Task: estimate the r2SCAN-D4//ωB97X-D3(BJ) result for the gas-phase dissociative electron attachment e⁻ + MoMeF → MoF⁻ + CH3 (remark: not checked against measurements; a ground state's spin is unsure).
Answer: thermochemical onset at 0 K 1.70 eV